Calculated properties

PBEsol+DMFT gives L21 TaCo2Ga a largest persistent d-electron local moment in the paramagnet of 0.471 μ_B, a largest instantaneous d-shell magnetic moment of 1.451 μ_B and a quasi-particle mass in units of the bare band mass of 1.831. HSE12s gives a Ti2SnN(11-20) slab in R3m (7.7 Å film) a calculated energy gap of 0.00 eV.